{"formula": "manganese gallium germanide Mn16GaGe", "sg": "C2/m", "xc": "r²SCAN-L", "mean density of states in a window of roughly ±0.4 eV centred on E_F [states/eV per atom]": 1.204}
{"formula": "L10 PtMn", "case": "(100) plane strained biaxially by +1%", "xc": "HSE03", "remark": "doubtful: the run may have ended in a false, metastable or unconverged electronic or spin state", "mean density of states in a window of roughly ±0.4 eV centred on E_F [states/eV per atom]": 0.288}
{"formula": "vanadium niobium oxide VNbO4", "sg": "Cmm2", "case": "moments aligned ↑↑↓", "xc": "DFT (PBEsol)", "mean density of states in a window of roughly ±0.4 eV centred on E_F [states/eV per atom]": 0.629, "spin polarization near the Fermi level [%]": 18.63, "largest on-site spin moment [μB]": 1.377, "energy relative to the ferromagnetically initialized solution [meV per V atom]": 63.56}
{"formula": "Zn3Cu3S5Se", "sg": "P1", "xc": "DFT (PBEsol)", "mean density of states in a window of roughly ±0.4 eV centred on E_F [states/eV per atom]": 0.553}
{"formula": "intermetallic HfZn3AlGa2", "sg": "C2/m", "case": "C2/m ordering, 67% unlike pairs", "xc": "MS-B86bl", "mean density of states in a window of roughly ±0.4 eV centred on E_F [states/eV per atom]": 0.286}
{"formula": "CoSeS", "sg": "Pmn21", "case": "FM ordering", "xc": "optB86b-vdW", "mean density of states in a window of roughly ±0.4 eV centred on E_F [states/eV per atom]": 0.734, "spin polarization near the Fermi level [%]": 1.51, "largest on-site spin moment [μB]": 0.214}
{"formula": "Zr3TaSi4C8", "sg": "P1", "xc": "DFT (PBEsol)", "mean density of states in a window of roughly ±0.4 eV centred on E_F [states/eV per atom]": 0.193}
{"formula": "intermetallic Fe2Pd6Au", "sg": "Fmmm", "case": "ferromagnetic (100) planes stacked antiferromagnetically", "xc": "r²SCAN-L", "mean density of states in a window of roughly ±0.4 eV centred on E_F [states/eV per atom]": 0.923, "largest on-site spin moment [μB]": 3.268}
{"formula": "intermetallic Hf6SnBi2", "sg": "P-62m", "case": "P-62m ordering, 42% unlike pairs", "xc": "r²SCAN+SOC", "mean density of states in a window of roughly ±0.4 eV centred on E_F [states/eV per atom]": 0.593}
{"formula": "hafnium niobium nitride Hf3Nb4N7", "sg": "C2/m", "xc": "DFT (LDA)", "mean density of states in a window of roughly ±0.4 eV centred on E_F [states/eV per atom]": 0.245}
{"formula": "Mo3ReS6Te2", "sg": "Cm", "case": "at 6 GPa", "xc": "mBEEF", "mean density of states in a window of roughly ±0.4 eV centred on E_F [states/eV per atom]": 0.239}
{"formula": "zirconium niobium iron phosphide ZrNbFe2P2", "sg": "Pmn21", "case": "+3% [001]/[010] shear strain", "xc": "DFT (r2SCAN)", "remark": "doubtful: the average over energy may be far from the value at the Fermi level itself, and can even change the other way", "mean density of states in a window of roughly ±0.4 eV centred on E_F [states/eV per atom]": 0.587}
{"formula": "NbSe", "sg": "Cmcm", "xc": "SCAN", "mean density of states in a window of roughly ±0.4 eV centred on E_F [states/eV per atom]": 0.676}
{"formula": "intermetallic TiCo6Al5", "sg": "Cmmm", "xc": "AM05", "mean density of states in a window of roughly ±0.4 eV centred on E_F [states/eV per atom]": 0.609}
{"formula": "Cu4Sn2SeSTe4", "sg": "Cm", "case": "in the Cu4Ge2SeSTe4 lattice", "xc": "DFT (PBEsol)", "mean density of states in a window of roughly ±0.4 eV centred on E_F [states/eV per atom]": 0.214}
{"formula": "intermetallic Ba5ZnCd5", "sg": "Amm2", "case": "(001) plane strained biaxially by +1%", "xc": "r²SCAN+SOC", "mean density of states in a window of roughly ±0.4 eV centred on E_F [states/eV per atom]": 0.866}
{"formula": "intermetallic Rh2CoBi", "sg": "I4/mmm", "case": "parallel spin alignment", "xc": "DFT (PBEsol)", "mean density of states in a window of roughly ±0.4 eV centred on E_F [states/eV per atom]": 0.857, "spin polarization near the Fermi level [%]": -38.59, "largest on-site spin moment [μB]": 1.670}
{"formula": "strontium cobalt zinc oxide Sr3CoZnO6", "sg": "R-3c", "case": "NM calculation", "xc": "DFT (PBEsol)", "mean density of states in a window of roughly ±0.4 eV centred on E_F [states/eV per atom]": 0.601, "energy difference ΔE relative to the calculation started from ferromagnetic (FM) order [meV per Co atom]": 105.8}
{"formula": "intermetallic TiNbRh6In4", "sg": "Fmmm", "xc": "DFT (PBEsol)", "remark": "doubtful: it relaxed to a cell whose proportions differ from the given one's by over 8%", "mean density of states in a window of roughly ±0.4 eV centred on E_F [states/eV per atom]": 0.686}
{"formula": "intermetallic Ru5Rh", "sg": "C2/m", "case": "(001) plane strained biaxially by +2.4%", "xc": "r²SCAN+rVV10", "mean density of states in a window of roughly ±0.4 eV centred on E_F [states/eV per atom]": 0.913}
{"formula": "intermetallic Pt2CoRu5Al8", "sg": "I4/mmm", "xc": "DFT (PBEsol)", "mean density of states in a window of roughly ±0.4 eV centred on E_F [states/eV per atom]": 0.518}
{"formula": "intermetallic NbMn8Co3", "sg": "P3m1", "xc": "DFT (LDA)", "mean density of states in a window of roughly ±0.4 eV centred on E_F [states/eV per atom]": 1.390, "spin polarization near the Fermi level [%]": 4.71, "largest on-site spin moment [μB]": 1.051}
{"formula": "magnesium vanadium antimonide Mg2VSb3", "sg": "Cmc21", "case": "in the Mg2PSb3 lattice", "xc": "DFT (r2SCAN)", "mean density of states in a window of roughly ±0.4 eV centred on E_F [states/eV per atom]": 0.621, "spin polarization near the Fermi level [%]": 6.57, "largest on-site spin moment [μB]": 2.361}
{"formula": "intermetallic RuRh2In3", "sg": "I4/mmm", "case": "+2.25% (001) biaxial strain, out-of-plane dimension fixed", "xc": "WC", "mean density of states in a window of roughly ±0.4 eV centred on E_F [states/eV per atom]": 0.390}